DFT results

HSE run on Pb5CdS5Se [P3m1] finished: a-axis lattice constant = 4.185 Å, cell parameter along the c axis = 20.49 Å, mass density = 7.413 g/cm³, nearest-neighbor distance averaged over all atoms = 2.930 Å, shortest S–X distance (X in the first shell) = 2.797 Å, d_max from S to its first coordination shell = 2.999 Å
r²SCAN run on BeCd2Te3 [P3m1], +1.2% biaxial strain in the (0001) plane finished: a-axis lattice constant = 4.466 Å, cell parameter along the c axis = 21.84 Å, mass density = 5.427 g/cm³, nearest-neighbor distance averaged over all atoms = 2.653 Å, shortest Cd–X distance (X in the first shell) = 2.799 Å, d_max from Cd to its first coordination shell = 2.819 Å
HSE run on orthorhombic Cd5Hg2S6Se [Imm2], +2% uniaxial strain along [100] finished: a-axis lattice constant = 4.280 Å, b-axis length = 4.201 Å, cell parameter along the c axis = 40.87 Å, mass density = 5.580 g/cm³, nearest-neighbor distance averaged over all atoms = 2.566 Å, shortest Se–X distance (X in the first shell) = 2.643 Å
r²SCAN run on hexagonal ordered Cs0.5Rb0.5LaO2 [P-6m2] finished: a-axis lattice constant = 3.751 Å, cell parameter along the c axis = 13.43 Å, mass density = 5.685 g/cm³, nearest-neighbor distance averaged over all atoms = 2.619 Å, shortest Rb–X distance (X in the first shell) = 3.001 Å, d_max from Rb to its first coordination shell = 3.001 Å
r²SCAN run on InGa3N4 [Amm2], +1% biaxial strain in the (001) plane finished: a-axis lattice constant = 3.302 Å, b-axis length = 6.623 Å, cell parameter along the c axis = 9.186 Å, mass density = 6.282 g/cm³, nearest-neighbor distance averaged over all atoms = 1.977 Å, shortest In–X distance (X in the first shell) = 2.098 Å
r²SCAN run on tetragonal MgAgCu [P4/nmm] finished: a-axis lattice constant = 3.076 Å, cell parameter along the c axis = 10.02 Å, mass density = 6.855 g/cm³, nearest-neighbor distance averaged over all atoms = 2.681 Å
r²SCAN run on tetragonal In2AlAsSb2 [I-4m2] finished: a-axis lattice constant = 4.442 Å, cell parameter along the c axis = 18.84 Å, mass density = 5.136 g/cm³, nearest-neighbor distance averaged over all atoms = 2.678 Å, shortest As–X distance (X in the first shell) = 2.674 Å, d_max from As to its first coordination shell = 2.674 Å
rVV10 run on monoclinic iodine (I) [P2/c], -2% biaxial strain in the (001) plane finished: a-axis lattice constant = 4.353 Å, b-axis length = 4.621 Å, cell parameter along the c axis = 9.114 Å, mass density = 5.052 g/cm³, nearest-neighbor distance averaged over all atoms = 3.006 Å, shortest I–X distance (X in the first shell) = 3.006 Å [experiment: unstrained I (Cmce): density = 4.9 g/cm³ (298 K, rounded value)]